| formula | symmetry | case | functional | remark | result |
|---|---|---|---|---|---|
| an adatom of H on the S face on free-standing monolayer WSSe (Janus 2H) | - | - | r2SCAN+rVV10 | - | most stable charge with Fermi level in mid gap 1 e |
| polar orthorhombic (Pca21) ZrO2 with Lu on 6.25% of the cation sites and compensating vacancies on 1.56% of the O sites | - | stress-free, one quasi-random Zr30Lu2O63 cell, uniform polarization reversal with oxygen crossing the cation planes, through Pbcm | DFT-LDA | not checked against measurements | switching barrier 137.3 meV per formula unit; energy of the reversed state relative to the start, with the dopants left in place 1.8 meV per formula unit; spontaneous polarization (half the charge switched along c) 66.4 μC/cm² |
| aqueous oxidation of the Si-C bond of Si(OH)3-CH2SiH3 (a cluster model of SiC or SiCO) by peracetic acid | - | 3 additional explicit water molecules, 1 M etchant, stepwise oxidation | ωB97M-V/SMD//B3LYP-D4 | this method missed its lab check; probably too high, as this functional overestimates saddles with a long O-O bond | electronic energy of the second transition state relative to the separated reactants (C-O forms, Si-C breaks, O-O breaks and 3 H transfers) 89.2 kJ/mol |
| NiSi₂ (nickel disilicide) | Fm3̄m | Cu on the Si site (Cu_Si) | r2SCAN meta-GGA | not checked against measurements; the real crystal may never be dilute in its defects | formation energy relative to that of Cu's most stable site (extreme Ni-rich limit, where a native defect costs no energy) 0.00 eV; formation energy relative to that of Cu's most stable site (extreme Si-rich limit, where a native defect costs no energy) 0.55 eV; formation energy relative to that of Cu's most stable site (chemical potentials midway between their two extremes) 0.00 eV |